monoclinic ZrO2 in P21/c, No. 14, mercury on the zirconium site, charge -1, spin 1/2, about C1 symmetry, nucleus: Hg with 6 O at 2.12 to 2.43 Å, part of the defect, 2.2 Å from the atom with the most spin by PBEsol on HSE06 geometries (remark: this charge is never the stable one) → net spin on the atom (in its Voronoi cell) 0.197 electrons
wurtzite GaN in P63mc, Cd on Ga's site next to Ge on Ga's site, charge +1, spin 1/2, about C1 symmetry, nucleus: Cd with 4 N at 2.13 to 2.27 Å, part of the defect, 2.27 Å from the atom with the most spin by r2SCAN on HSE06 geometries → net spin on the atom (in its Voronoi cell) 0.035 electrons
cubic Y2O3 in Ia-3, No. 206, fluorine on the oxygen site complexed with hafnium on the yttrium site, charge -1, spin 1/2, on the Y site with 6 O at a mean 2.28 Å, about C1 symmetry, nucleus: Hf with 5 O at 2.05 to 2.43 Å, part of the defect, 3.96 Å from the atom with the most spin by HSE → net spin on the atom (in its Voronoi cell) 0.003 electrons, net d spin on the atom (in its PAW sphere) 0.002 electrons
monoclinic HfO2 in P21/c, No. 14, fluorine on the oxygen site complexed with scandium on the hafnium site, charge +1, spin 1/2, on the O site with 3 Hf at a mean 2.08 Å, about C1 symmetry, nucleus: Sc with 6 O at 2.09 to 2.21 Å and 1 F at 2.19 Å, part of the defect, 2.16 Å from the atom with the most spin by DD-PBE0 on HSE06 geometries → net spin on the atom (in its Voronoi cell) -0.006 electrons
cubic GaP, magnesium on the gallium site complexed with magnesium on the gallium site, charge -1, spin 1/2, about C2v symmetry, nucleus: Ga with 4 P at 2.31 to 2.37 Å, 2.31 Å from the atom with the most spin, mean of 2 alike by PBEsol on HSE06 geometries (remark: probably depends on the cell's size) → net spin on the atom (in its Voronoi cell) 0.003 electrons
A-La2O3, aluminum on the lanthanum site complexed with yttrium on the lanthanum site, charge -1, spin 1/2, about Cs symmetry, nucleus: La with 7 O at 2.36 to 2.72 Å, 6.96 Å from the atom with the most spin by DD-PBE0 on HSE06 geometries → net spin on the atom (in its Voronoi cell) 0.004 electrons
rutile TiO2, palladium on the titanium site, charge -1, spin 1/2, about D2h symmetry, nucleus: Ti with 6 O at 1.87 to 2.00 Å, 3.58 Å from the atom with the most spin, mean of 4 alike by r2SCAN on HSE06 geometries → net spin on the atom (in its Voronoi cell) 0.036 electrons
diamond cubic Si in Fd-3m, No. 227, substitutional platinum dopant complexed with a substitutional sulfur dopant, charge -1, spin 1/2, about Cs symmetry, nucleus: Si with 1 Pt at 2.35 Å and 3 Si at 2.35 to 2.37 Å, 2.35 Å from the atom with the most spin, mean of 2 alike by r2SCAN on HSE06 geometries (remark: this charge is never the stable one) → net spin on the atom (in its Voronoi cell) 0.139 electrons
rutile SnO2, technetium on the tin site, charge +2, spin 1/2, about D2h symmetry, nucleus: Sn with 6 O at 2.04 to 2.14 Å, 3.21 Å from the atom with the most spin, mean of 2 alike by HSE → net spin on the atom (in its Voronoi cell) 0.017 electrons, net s spin on the atom (in its PAW sphere) 0.013 electrons, net p spin on the atom (in its PAW sphere) 0.010 electrons, net d spin on the atom (in its PAW sphere) 0.004 electrons, net f spin on the atom (in its PAW sphere) 0.001 electrons
zinc-blende InP in F-43m, Fe on In's site, charge -1, spin 2, about D2d symmetry, nucleus: P with 4 In at 2.56 to 2.57 Å, 6.42 Å from the atom with the most spin, mean of 8 alike by r2SCAN on HSE06 geometries → net spin on the atom (in its Voronoi cell) 0.007 electrons
HfZrO4 in Pc, Mg on Hf's site next to a vacancy of O, polar orthorhombic phase, Hf and Zr in alternate (001) planes, charge -1, spin 1/2, on the O site with 2 Hf and 1 Zr at a mean 2.11 Å, about C1 symmetry, nucleus: Hf with 6 O at 2.01 to 2.23 Å, 3.58 Å from the atom with the most spin by PBEsol on HSE06 geometries → net spin on the atom (in its Voronoi cell) 0.173 electrons
zinc-blende SiGe in F-43m, No. 216, phosphorus on the germanium site complexed with antimony on the silicon site, an ordered alloy, charge +1, spin 1/2, about C3v symmetry, nucleus: Si with 4 Ge at 2.38 to 2.40 Å, 6.44 Å from the atom with the most spin, mean of 3 alike by DD-PBE0 on HSE06 geometries → net spin on the atom (in its Voronoi cell) 0.020 electrons
wurtzite AlN in P63mc, No. 186, palladium on the aluminum site, charge +1, spin 1, about C3v symmetry, nucleus: Pd with 4 N at 2.00 to 2.05 Å, part of the defect and with the most spin by DD-PBE0 on HSE06 geometries → net spin on the atom (in its Voronoi cell) 0.792 electrons
C in Fd-3m, B on C's site next to O on C's site, charge 0, spin 1/2, about Cs symmetry, nucleus: C with 3 C at 1.48 Å, with the most spin by r2SCAN on HSE06 geometries → net spin on the atom (in its Voronoi cell) 0.678 electrons
beta-Si3N4, hafnium on the silicon site complexed with phosphorus on the silicon site, charge 0, spin 1/2, about C1 symmetry, nucleus: Si with 4 N at 1.73 to 1.74 Å, 4.61 Å from the atom with the most spin by PBEsol on HSE06 geometries (remark: this charge is never the stable one) → net spin on the atom (in its Voronoi cell) 0.021 electrons
tetragonal SrTiO3 in I4/mcm, Tc on Ti's site, charge +2, spin 1/2, about C1 symmetry, nucleus: Tc with 6 O at 1.82 to 1.98 Å, part of the defect and with the most spin by PBEsol on HSE06 geometries (remark: some of the distortion may be the host's own) → net spin on the atom (in its Voronoi cell) 0.591 electrons